Relaxed structures from a DFT study of benzene adsorbed on Si(111), with one H on each top Si atom

They can include metastable forms and reference structures, such as a clean host or a free molecule. Learned potentials proposed many of the starting structures, and made any amorphous part.

A slab (C6H24Si54), relaxed in r2SCAN+rVV10 with the first 27 atoms held:
84
Lattice="11.531 0 0 -5.7655 9.9862 0 0 0 31" pbc="T T F"
H 1.922 1.11 5
H 5.766 1.11 5
H 9.609 1.11 5
H 0 4.438 5
H 3.844 4.438 5
H 7.687 4.438 5
H -1.922 7.767 5
H 1.922 7.767 5
H 5.766 7.767 5
Si 1.922 1.11 6.496
Si 5.766 1.11 6.496
Si 9.609 1.11 6.496
Si 0 4.438 6.496
Si 3.844 4.438 6.496
Si 7.687 4.438 6.496
Si -1.922 7.767 6.496
Si 1.922 7.767 6.496
Si 5.766 7.767 6.496
Si 0 0 7.28
Si 3.844 0 7.28
Si 7.687 0 7.28
Si -1.922 3.329 7.28
Si 1.922 3.329 7.28
Si 5.766 3.329 7.28
Si -3.844 6.657 7.28
Si 0 6.657 7.28
Si 3.844 6.657 7.28
Si 0 0.002 9.63
Si 3.844 0 9.629
Si 7.687 0 9.63
Si -1.921 3.328 9.629
Si 1.921 3.328 9.63
Si 5.766 3.33 9.627
Si 0 6.658 9.63
Si 3.844 6.658 9.63
Si 7.686 6.655 9.626
Si -0.001 2.22 10.423
Si 3.846 2.22 10.412
Si 7.687 2.219 10.415
Si -1.922 5.548 10.414
Si 1.922 5.547 10.417
Si 5.766 5.548 10.417
Si -3.844 8.873 10.409
Si 0 8.877 10.417
Si 3.844 8.877 10.417
Si 0.004 2.218 12.778
Si 3.844 2.218 12.76
Si 7.687 2.218 12.766
Si -1.922 5.549 12.764
Si 1.922 5.548 12.769
Si 5.764 5.549 12.77
Si -3.843 8.876 12.756
Si -0.001 8.877 12.77
Si 3.845 8.877 12.77
Si 1.929 1.103 13.519
Si 5.764 1.111 13.529
Si 9.608 1.11 13.531
Si -0.002 4.441 13.529
Si 3.844 4.435 13.53
Si 7.688 4.438 13.527
Si -1.925 7.768 13.528
Si 1.923 7.767 13.53
Si 5.769 7.769 13.529
H 1.958 1.077 15.003
H 5.762 1.113 15.026
H 9.59 1.107 15.027
H 3.846 4.434 15.027
H 7.692 4.436 15.024
H -0.012 4.463 15.024
H -1.93 7.769 15.024
H 1.923 7.766 15.027
H 5.774 7.771 15.026
H -0.515 2.626 16.959
C 0.407 2.087 17.145
H 1.63 3.853 17.096
H 10.978 0.167 17.235
C 1.613 2.777 17.221
C 0.386 0.705 17.299
C 1.569 0.013 17.53
C 2.796 2.084 17.451
H 3.736 2.621 17.505
C 2.775 0.702 17.606
H -4.212 8.921 17.645
H 3.698 0.162 17.78

A slab (C6H24Si54), relaxed in r2SCAN+rVV10 with the first 27 atoms held:
84
Lattice="11.531 0 0 -5.7655 9.9862 0 0 0 31" pbc="T T F"
H 1.922 1.11 5
H 5.766 1.11 5
H 9.609 1.11 5
H 0 4.438 5
H 3.844 4.438 5
H 7.687 4.438 5
H -1.922 7.767 5
H 1.922 7.767 5
H 5.766 7.767 5
Si 1.922 1.11 6.496
Si 5.766 1.11 6.496
Si 9.609 1.11 6.496
Si 0 4.438 6.496
Si 3.844 4.438 6.496
Si 7.687 4.438 6.496
Si -1.922 7.767 6.496
Si 1.922 7.767 6.496
Si 5.766 7.767 6.496
Si 0 0 7.28
Si 3.844 0 7.28
Si 7.687 0 7.28
Si -1.922 3.329 7.28
Si 1.922 3.329 7.28
Si 5.766 3.329 7.28
Si -3.844 6.657 7.28
Si 0 6.657 7.28
Si 3.844 6.657 7.28
Si 0.001 0 9.629
Si 3.848 0.002 9.626
Si 7.687 0.001 9.628
Si -1.921 3.329 9.63
Si 1.922 3.329 9.63
Si 5.767 3.329 9.629
Si -3.844 6.657 9.629
Si 0.001 6.657 9.63
Si 3.845 6.658 9.63
Si 0.001 2.219 10.418
Si 3.845 2.219 10.415
Si 7.688 2.219 10.417
Si -1.921 5.548 10.418
Si 1.924 5.548 10.418
Si 5.766 5.546 10.419
Si -3.838 8.879 10.407
Si 0.002 8.877 10.416
Si 3.842 8.878 10.413
Si 0.002 2.218 12.77
Si 3.845 2.22 12.766
Si 7.69 2.22 12.769
Si -1.921 5.549 12.771
Si 1.924 5.549 12.77
Si 5.767 5.551 12.772
Si -3.84 8.878 12.753
Si 0.002 8.876 12.768
Si 3.846 8.877 12.762
Si 1.925 1.106 13.528
Si 5.768 1.11 13.528
Si 9.611 1.107 13.531
Si 0.002 4.438 13.53
Si 3.847 4.438 13.53
Si 7.689 4.438 13.532
Si -1.923 7.769 13.528
Si 1.926 7.769 13.53
Si 5.772 7.774 13.511
H 1.927 1.099 15.024
H 5.767 1.11 15.025
H 9.611 1.105 15.028
H 0.004 4.438 15.027
H 3.84 4.423 15.026
H 7.693 4.431 15.029
H -1.928 7.773 15.025
H 1.922 7.771 15.026
H 5.79 7.801 14.994
H 5.624 5.068 17.094
H 3.489 6.319 17.091
C 5.628 6.146 17.207
C 4.427 6.849 17.206
H 7.768 6.28 17.34
C 6.832 6.827 17.345
C 4.432 8.233 17.345
H 3.497 8.781 17.338
C -4.694 8.211 17.483
C 5.637 8.914 17.483
H 11.406 0.007 17.585
H -3.755 8.742 17.585

A slab (C6H24Si54), relaxed in r2SCAN+rVV10 with the first 27 atoms held:
84
Lattice="11.531 0 0 -5.7655 9.9862 0 0 0 31" pbc="T T F"
H 1.922 1.11 5
H 5.766 1.11 5
H 9.609 1.11 5
H 0 4.438 5
H 3.844 4.438 5
H 7.687 4.438 5
H -1.922 7.767 5
H 1.922 7.767 5
H 5.766 7.767 5
Si 1.922 1.11 6.496
Si 5.766 1.11 6.496
Si 9.609 1.11 6.496
Si 0 4.438 6.496
Si 3.844 4.438 6.496
Si 7.687 4.438 6.496
Si -1.922 7.767 6.496
Si 1.922 7.767 6.496
Si 5.766 7.767 6.496
Si 0 0 7.28
Si 3.844 0 7.28
Si 7.687 0 7.28
Si -1.922 3.329 7.28
Si 1.922 3.329 7.28
Si 5.766 3.329 7.28
Si -3.844 6.657 7.28
Si 0 6.657 7.28
Si 3.844 6.657 7.28
Si 3.844 0 9.63
Si 7.687 0 9.63
Si -1.922 3.329 9.629
Si 1.922 3.329 9.629
Si 5.765 3.328 9.63
Si 0 6.657 9.629
Si 3.845 6.658 9.628
Si 7.685 6.658 9.627
Si -5.766 9.985 9.628
Si 0 2.215 10.413
Si 3.844 2.219 10.418
Si 7.688 2.219 10.418
Si -1.925 5.549 10.41
Si 1.925 5.549 10.414
Si 5.766 5.547 10.417
Si -3.843 8.876 10.417
Si 0.001 8.876 10.418
Si 3.844 8.876 10.417
Si 0 2.22 12.762
Si 3.843 2.219 12.771
Si 7.688 2.219 12.771
Si -1.923 5.548 12.758
Si 1.921 5.546 12.764
Si 5.765 5.546 12.769
Si -3.842 8.877 12.769
Si 0.001 8.875 12.771
Si 3.843 8.877 12.769
Si 1.92 1.11 13.531
Si 5.766 1.109 13.531
Si 9.612 1.11 13.53
Si -0.003 4.439 13.51
Si 3.842 4.439 13.531
Si 7.69 4.439 13.53
Si -1.921 7.763 13.53
Si 1.923 7.763 13.531
Si 5.766 7.766 13.529
H 1.921 1.106 15.027
H 5.766 1.109 15.027
H 9.614 1.109 15.027
H -0.016 4.442 14.993
H 3.848 4.44 15.028
H 7.694 4.442 15.027
H -1.922 7.759 15.027
H 1.925 7.764 15.028
H 5.766 7.766 15.025
H 2.277 3.156 17.209
H 0.135 1.919 17.316
C 0.138 3.003 17.34
C 1.341 3.698 17.28
C 1.343 5.089 17.304
H 2.28 5.631 17.252
C -1.064 3.699 17.424
C -1.062 5.09 17.447
C 0.141 5.785 17.388
H 0.142 6.869 17.401
H 9.529 3.158 17.464
H -1.999 5.632 17.506

A slab (C6H24Si54), relaxed in r2SCAN+rVV10 with the first 27 atoms held:
84
Lattice="11.531 0 0 -5.7655 9.9862 0 0 0 31" pbc="T T F"
H 1.922 1.11 5
H 5.766 1.11 5
H 9.609 1.11 5
H 0 4.438 5
H 3.844 4.438 5
H 7.687 4.438 5
H -1.922 7.767 5
H 1.922 7.767 5
H 5.766 7.767 5
Si 1.922 1.11 6.496
Si 5.766 1.11 6.496
Si 9.609 1.11 6.496
Si 0 4.438 6.496
Si 3.844 4.438 6.496
Si 7.687 4.438 6.496
Si -1.922 7.767 6.496
Si 1.922 7.767 6.496
Si 5.766 7.767 6.496
Si 0 0 7.28
Si 3.844 0 7.28
Si 7.687 0 7.28
Si -1.922 3.329 7.28
Si 1.922 3.329 7.28
Si 5.766 3.329 7.28
Si -3.844 6.657 7.28
Si 0 6.657 7.28
Si 3.844 6.657 7.28
Si -0.001 -0.001 9.63
Si 3.844 0 9.629
Si 7.687 -0.001 9.63
Si 1.923 3.329 9.631
Si 5.764 3.327 9.629
Si 9.609 3.328 9.63
Si -3.842 6.658 9.625
Si 0 6.657 9.629
Si 3.842 6.657 9.629
Si 0.001 2.219 10.417
Si 3.843 2.216 10.42
Si 7.687 2.218 10.418
Si -1.922 5.547 10.414
Si 1.92 5.547 10.419
Si 5.769 5.549 10.407
Si -3.843 8.875 10.413
Si 0 8.876 10.417
Si 3.844 8.875 10.418
Si 0 2.218 12.769
Si 3.844 2.22 12.773
Si 7.686 2.218 12.77
Si -1.923 5.546 12.765
Si 1.924 5.545 12.772
Si 5.767 5.547 12.752
Si -3.845 8.874 12.764
Si 0.001 8.876 12.769
Si 3.844 8.874 12.77
Si 1.922 1.105 13.528
Si 5.765 1.108 13.533
Si 9.609 1.108 13.53
Si -0.002 4.438 13.528
Si 3.852 4.441 13.521
Si 7.684 4.439 13.527
Si -1.922 7.765 13.526
Si 1.922 7.764 13.533
Si 5.767 7.761 13.527
H 1.911 1.085 15.023
H 5.768 1.104 15.03
H 9.611 1.109 15.027
H -0.022 4.439 15.024
H 7.679 4.444 15.024
H 3.887 4.464 15.005
H -1.923 7.764 15.023
H 1.921 7.767 15.03
H 5.769 7.754 15.023
H 1.335 2.975 16.92
H 3.458 1.72 17.127
C 2.26 3.503 17.122
C 3.453 2.798 17.238
H 1.325 5.437 17.164
C 2.254 4.887 17.259
C 4.64 3.476 17.49
C 3.441 5.566 17.512
H 5.57 2.927 17.576
C 4.634 4.86 17.627
H 3.437 6.645 17.613
H 5.56 5.39 17.818
